DFT results

Ca3Ag2Ge (P4/mmm) was studied in r²SCAN+SOC, where its near-Fermi-level density of states (DOS, window half-width ≈ 0.2 eV) equals 0.465 states/eV per atom.

Within r²SCAN+SOC, NiTeSe (P3m1) is found to have a near-Fermi-level density of states (DOS, window half-width ≈ 0.2 eV) of 0.458 states/eV per atom and a Fermi velocity averaged over the Fermi surface of 4.976 10⁵ m/s.

TaPd2Al (P4/mmm) (+2% (001) biaxial strain) was studied in MS2, where its near-Fermi-level density of states (DOS, window half-width ≈ 0.2 eV) equals 0.626 states/eV per atom and its Fermi velocity averaged over the Fermi surface equals 5.242 10⁵ m/s.

TiMo2Al (Ama2) was studied in HSE06, where its near-Fermi-level density of states (DOS, window half-width ≈ 0.2 eV) equals 0.611 states/eV per atom.

Lu2AsBi (R-3m) was studied in LDA, where its near-Fermi-level density of states (DOS, window half-width ≈ 0.2 eV) equals 0.182 states/eV per atom and its Fermi velocity averaged over the Fermi surface equals 6.915 10⁵ m/s.

Within r²SCAN+rVV10, MgZnSi (F-43m) (with the lattice vectors of MgZnGa) is found to have a near-Fermi-level density of states (DOS, window half-width ≈ 0.2 eV) of 0.151 states/eV per atom and a Fermi velocity averaged over the Fermi surface of 7.513 10⁵ m/s.

Within PBEsol+D3, Mg2Ga (P-62m) is found to have a near-Fermi-level density of states (DOS, window half-width ≈ 0.2 eV) of 0.315 states/eV per atom.

ScLaSi2 (Amm2) was studied in TM, where its near-Fermi-level density of states (DOS, window half-width ≈ 0.2 eV) equals 0.760 states/eV per atom and its Fermi velocity averaged over the Fermi surface equals 2.653 10⁵ m/s.